Computed values

the Fe$_{8}$Ga(110) surface (I4/mmm, tetragonal) (17.9 Å slab) was studied in r²SCAN+rVV10, where its E$_{vac}$ − E$_{F}$ equals 4.86 eV.
the Sc$_{2}$As(001) surface (P4/nmm, tetragonal) (7.4 Å slab) was studied in r2SCAN meta-GGA, where its E$_{vac}$ − E$_{F}$ equals 2.38 eV.
Within r²SCAN+D4, the LaZnAl(100) surface (Imm2, orthorhombic) (6.9 Å slab) is found to have an E$_{vac}$ − E$_{F}$ of 3.32 eV.
Within r²SCAN+SOC, the (110) surface of Au5Ga2Ge2 (C2/m) (10.5 Å film) is found to have an E$_{vac}$ − E$_{F}$ of 4.59 eV.
the Y$_{2}$ScAu(100) surface (Imm2, orthorhombic) (7.1 Å slab) was studied in r2SCAN meta-GGA, where its E$_{vac}$ − E$_{F}$ equals 3.16 eV.
Within r2SCAN meta-GGA, the Fe$_{3}$PtNi$_{3}$(100) surface (I4mm, tetragonal) (3.8 Å slab) (remark: doubtful: the cell's symmetry or starting geometry may have kept it from a lower structure) is found to have an E$_{vac}$ − E$_{F}$ of 4.14 eV.
Within r²SCAN+SOC, the Al$_{4}$HfZr$_{2}$C$_{6}$(10$\bar{1}$1) surface (R$\bar{3}$m, rhombohedral) (8.6 Å slab) is found to have an E$_{vac}$ − E$_{F}$ of 4.06 eV.
Within GGA-PBEsol, the WMo$_{2}$Al$_{8}$(100) surface (C2/m, monoclinic) (4.5 Å slab) is found to have an E$_{vac}$ − E$_{F}$ of 4.08 eV.
the HfAg$_{3}$(100) surface (P4/nmm, tetragonal) (9.6 Å slab) was studied in r²SCAN+rVV10+SOC, where its E$_{vac}$ − E$_{F}$ equals 3.80 eV.
Within GGA-PBEsol, the (010) surface of Ti3MoCo2Si3 (Amm2) (10.7 Å film) is found to have an E$_{vac}$ − E$_{F}$ of 4.16 eV.
the Fr$_{2}$Ni$_{3}$S$_{4}$(110) surface (Fmmm, orthorhombic) (7.6 Å slab) was studied in GGA-PBEsol, where its E$_{vac}$ − E$_{F}$ equals 3.63 eV.
Within r2SCAN meta-GGA, the Rh$_{5}$Ni$_{4}$(101) surface (I4/mmm, tetragonal) (6.6 Å slab) is found to have an E$_{vac}$ − E$_{F}$ of 4.80 eV.
Within HSE06 hybrid DFT, the (11-20) surface of Hf2GaN (R-3m) (4.8 Å film) is found to have an E$_{vac}$ − E$_{F}$ of 3.42 eV.
Within GGA-PBEsol, the (010) surface of MnSnSb2O8 (Cmmm) (3.4 Å film) (remark: not the ground state) is found to have an E$_{vac}$ − E$_{F}$ of 5.84 eV.
Within DFT-LDA, the Hf$_{2}$Co$_{2}$Zn(100) surface (Immm, orthorhombic) (8.0 Å slab) is found to have an E$_{vac}$ − E$_{F}$ of 4.55 eV.
Within DFT-LDA, the (110) surface of Zr2Ni2GaSb (I-42d) (10.5 Å film) is found to have an E$_{vac}$ − E$_{F}$ of 4.09 eV.